Simulation summary

crystal	space group	theory	v_t (polycrystal) [km s⁻¹]	θ_D from elastic constants [K]
CIn4S2Si	I-42m, #121	PBEsol+D3	2.404	282.2
Li2SrPH	Cmcm	r2SCAN	3.563	460.9